amorphous 5:1:6 indium-gallium-zinc oxide, In atom (bonded to 4 O; to 5 O without the defect; 2.41 Å from the defect) at an O vacancy holding one H (charge +1; as H on metal; the missing O was bonded to 3 In and 1 Zn; nearest metals Zn at 2.0 Å, In at 2.3 Å, In at 2.4 Å, In at 2.8 Å and In at 2.8 Å) / r2SCAN (remark: not checked against measurements; a learned potential made the glass; without the cell's charged background, about 0.2 eV higher per unit of positive charge; with the core hole its sign may differ) / In 1s binding energy shift without final-state effects, relative to the In average in the defect-free film 0.27 eV / change in the atom's initial-state In 1s binding energy on introducing the defect 0.31 eV
decomposition of H₂O₂* into OOH* and H* over Ir(111) with MeCp preadsorbed at 1.9 × 10¹⁴ cm⁻², simulation cell of 1.61 nm² in the surface plane / RPBE//rev-vdW-DF2 (remark: the clean surface's cell may differ in width) / transition-state energy relative to that on the clean surface, both referenced to the gas phase -0.06 eV
the reaction NbI5* → NbI4* + I* on Si-terminated NbSi2(10-12) precovered with 13.7 Si per nm², 1.53 nm² cell / RPBE//rev-vdW-DF2 (remark: the layer has a lower arrangement that the search missed; the barrier may be too high, as the path starts above the reactants' lowest state; no saddle was found on the path) / highest energy on the proposed pathway, relative to the vapor-phase reactant -0.26 eV / coverage-induced shift of the proposed path's energy maximum (vs. clean surface, gas-phase reference) 0.98 eV
(2×1)-reconstructed Si(100) surface with each dimer atom capped by one F, C atom (in C2H8NSi; bonded to 3 H and N; one of 2 alike) of reacted SiH3(NMe2) (split into C2H8FNSi (with F from the slab, with no bond to the surface) and H (on Si)), adsorption density 0.85 nm⁻² / PBEsol ΔSCF on r²SCAN+rVV10 geometries (remark: not checked against measurements; other products may be lower) / core-level C 1s binding-energy shift (relative to C bonded to 3 H and N in gaseous SiH3(NMe2)) -0.19 eV
cubic BN, hydrogen-vacancy pair (Hᵢ–Va_N), charge +1, spin 1/2, about C3v symmetry, nucleus: B with 3 N at 1.49 to 1.51 Å, 1.98 Å from the atom with the most spin, mean of 3 alike / r²SCAN on HSE06 geometries / nuclear quadrupole coupling constant of ¹¹B 2.76 MHz / ∫(ρ↑ − ρ↓) dV over the atom's Voronoi cell 0.159 electrons
dissociation of adsorbed SiH₂I₂ into SiH₂I* and I* on the Ru/Si-terminated (110) surface of CsCl-type RuSi at an O precoverage of 12.3 nm⁻², simulation cell of 0.97 nm² in the surface plane / rev-vdW-DF2 (remark: the layer has a lower arrangement that the search missed; the surface itself rearranges; counts from the reactant's rearranged layer; the search may have missed a lower arrangement of the layer; may include a further rebuilding of the surface) / length of the breaking I-Si bond in the transition state 3.39 Å / ν‡ (magnitude of the imaginary frequency, fixed slab) 134 1/cm / net QTAIM charge on the adsorbate in the transition state -0.09 e / E_ZPE(TS) − E_ZPE(IS) -0.08 eV
gallium zinc oxide (amorphous, 5 Ga per 1 Zn), Zn atom (with a share of the trapped electrons; neighbours O at 1.96, 2.01 and 2.04 Å; nearest metal Ga at 2.54 Å; 2.29 Å from the defect) at interstitial H (charge -1; as a hydroxyl; nearest metals Zn at 2.3 Å, Ga at 2.3 Å, Ga at 2.4 Å, Ga at 2.7 Å and Ga at 3.0 Å) / r2SCAN (remark: a learned potential made the glass; metals trap two of the electrons; includes a lasting rearrangement of the glass) / change in s-orbital occupation in the atomic sphere relative to the same atom in the defect-free structure 0.06
single Zn atom adsorbed at the B step edge (triangular microfacet) of Ti(0001) / transition-state theory on PBEsol (remark: the same calculation in r2SCAN+rVV10 missed its lab check on barriers; the program warned about an electronic state) / Γ_hop per path for step descent at 25 °C 0.51 s⁻¹ / Γ_hop per path for step descent at 100 °C 190 s⁻¹ / Γ_hop per path for step descent at 250 °C 160000 s⁻¹ / Γ_hop per path for step descent at 400 °C 6.6e+06 s⁻¹